Simulation summary

| crystal | space group | case | functional | net spin on the atom (in its Voronoi cell) [electrons] |
|---|---|---|---|---|
| monoclinic O2Zr | No. 14 | Ga–Nb defect pair (Ga_Zr–Nb_Zr), charge -1, spin 1/2, about C1 symmetry, nucleus: O with 1 Nb at 2.00 Å and 2 Zr at 2.10 to 2.14 Å, 2.0 Å from the atom with the most spin | r2SCAN on HSE06 geometries | 0.023 |